r2SCAN-D4/SMD//B3LYP-D4 predicts that the aqueous cleavage of the Si-O bond of Si(OH)3-OSiH3 (a cluster model of SiO2) by water (3 further explicit waters, in pure water, associative path) (remark: this method missed its lab check) has a G_rel of the reactant complex (RC) at 25 °C, with the infinitely separated reactants set to zero of 4.7 kJ/mol, a G_rel of the 1st intermediate (adduct, T = 25 °C, referenced to separated reactants) of 50.5 kJ/mol, a relative Gibbs energy of the adduct INT2 (25 °C, separated reactants as zero) of 71.5 kJ/mol, a Gibbs free energy change for forming the third intermediate (adduct) from the isolated reactants at 25 °C of 68.8 kJ/mol, a G(TS4) − G(separated reactants) for Si-O cleavage at 25 °C of 72.7 kJ/mol and a ΔGPC relative to isolated reactants (T = 25 °C) of 18.9 kJ/mol.